First-principles data

Ba35ZnO36 (P3m1) was studied in r²SCAN0, where its calculated band gap equals 4.9 eV. Within GGA-PBEsol, MgZr$_{2}$MoN$_{4}$ (No. 119) is found to have a calculated band gap of 0.0 eV.